First-principles data

Al2GaP2As in P3m1, (11-20) surface, 5.9 Å film by SCAN (remark: doubtful: it includes the strain energy of another functional's geometry) → surface energy 1.00 J/m2
antifluorite Li2O(111), 5.3 Å film by revPBE (remark: doubtful: it includes the strain energy of another functional's geometry) → surface energy 0.42 J/m2
bcc Nb(110), 7.0 Å film by r2SCAN (remark: doubtful: it includes the strain energy of another functional's geometry) → surface energy 2.21 J/m2 [measured: Nb (Im-3m): mean surface energy 2.1 J/m² (high temperature, printed temperature unit doubtful)]
L12 ZnPt3(111), 8.9 Å film by LDA → surface energy 1.88 J/m2
TiW4 in C2/m, (100) surface, 12.8 Å film by PBE (remark: doubtful: it includes the strain energy of another functional's geometry) → surface energy 3.32 J/m2
zinc-blende InN(110), 7.1 Å film by CHGNet 0.3.0 (machine-learned potential) → surface energy 0.72 J/m2
monoclinic In4O3Te3(010) in #8, 6.3 Å film by PBEsol → surface energy 0.45 J/m2
CrB in Cmcm, (001) surface, 8.7 Å film by PET-OMat-S (machine-learned potential) → surface energy 3.88 J/m2
OsGa3 in P42/mnm, (001) surface, 10.1 Å film by SevenNet-l3i5 (machine-learned potential) → surface energy 0.97 J/m2
monoclinic Pb6S5Se(110) in #10, 11.1 Å film by MACE-MPA-0 (machine-learned potential) → surface energy 0.29 J/m2
hexagonal WN (tungsten nitride) in #194, (10-10)-oriented surface, 7.3 Å film by PBE → surface energy 1.09 J/m2
SrCaPBr in P4/mmm, (110) surface, 6.1 Å film by PBE → surface energy 0.34 J/m2
cubic intermetallic ScAg2Al(110) in #225, 9.2 Å film by PBE (remark: doubtful: it includes the strain energy of another functional's geometry) → surface energy 1.28 J/m2
wurtzite MgSe in P63mc, (11-20) surface, 6.3 Å film by optB88-vdW (remark: doubtful: it includes the strain energy of another functional's geometry) → surface energy 0.62 J/m2
hexagonal intermetallic Fe3Sn(0001) in #194, 8.5 Å film by PBEsol → surface energy 1.69 J/m2
HfZrO4 in Pmmn, (100) surface, 3.6 Å film by PBEsol → surface energy 0.99 J/m2
hexagonal intermetallic Co3Ir(0001) in #194, 8.2 Å film by PBE → surface energy 2.16 J/m2
rock-salt NiH(001), 7.4 Å film by MACE-MPA-0 (machine-learned potential) → surface energy 2.46 J/m2
KNbS2 in P63/mmc, (11-20) surface, 5.1 Å film by PBE (remark: doubtful: it includes the strain energy of another functional's geometry) → surface energy 0.85 J/m2
trigonal SnGe2Se2Te(11-20) in #156, 8.3 Å film by r2SCAN (remark: doubtful: it includes the strain energy of another functional's geometry) → surface energy 0.21 J/m2
orthorhombic NbTaCTe(100) in #44, 9.6 Å film by vdW-DF-cx (remark: doubtful: it includes the strain energy of another functional's geometry) → surface energy 1.15 J/m2
orthorhombic ordered Ga0.5Al0.5P(100) in #31, 3.8 Å film by PBE (remark: doubtful: it includes the strain energy of another functional's geometry) → surface energy 0.66 J/m2
tetragonal NbO2 (niobium oxide) in #88, (110)-oriented surface, 3.4 Å film by PBE → surface energy 1.12 J/m2
Zr2TiN3 in P-3m1, (10-10) surface, 8.2 Å film by MACE-MPA-0 (machine-learned potential) → surface energy 2.43 J/m2
rhombohedral MnCdSeTe(11-20) in #160, 4.4 Å film by PET-OMat-S (machine-learned potential) (remark: not the ground state) → surface energy 0.21 J/m2
cubic PdSi (palladium silicide) in #198, (001)-oriented surface, 9.8 Å film by MACE-MPA-0 (machine-learned potential) → surface energy 0.74 J/m2
omega-phase Ti(11-20), 9.0 Å film by spline MEAM (force field) → surface energy 1.57 J/m2 [measured: Ti (phase not stated): mean surface energy 1.69 J/m² (at melting point)]
monoclinic MoW2Ge2Si4(010) in #12, 6.9 Å film by r2SCAN → surface energy 2.18 J/m2
orthorhombic WTaGe2Si2(010) in #38, 4.6 Å film by r2SCAN (remark: doubtful: it includes the strain energy of another functional's geometry) → surface energy 1.89 J/m2
rock-salt ThS(110), 4.0 Å film by SevenNet-0 (machine-learned potential) → surface energy 0.98 J/m2
monoclinic ordered NiP0.5As0.5(010) in #12, 7.0 Å film by PET-OMat-S (machine-learned potential) → surface energy 0.96 J/m2
hexagonal ordered Sr0.5Ca0.5Mg2(10-10) in #186, 16.5 Å film by r2SCAN (remark: doubtful: it includes the strain energy of another functional's geometry) → surface energy 0.61 J/m2